{"compound": "IrMnRhSi", "space_group": "F-43m, cubic", "method": "optPBE-vdW", "total magnetic moment per atom [μ_B/atom]": 1.20}
{"compound": "BiMgRb (100)", "space_group": "P4/nmm, tetragonal", "system": "9.9-Å-thick slab", "method": "HISS", "calculated minimum direct band gap [eV]": 1.130}
{"compound": "Ge2NiTa2Zr4", "space_group": "Amm2, orthorhombic", "method": "r2SCAN", "average distance from Ta to its 2 nearest neighbors [Å]": 2.812}
{"compound": "Ga3Sc5", "space_group": "C2/m, monoclinic", "system": "Al dopant on a Ga site (Al_Ga) (site 2 of 2), site fraction 1/12", "method": "r2SCAN", "substitutional energy [eV]": 0.69}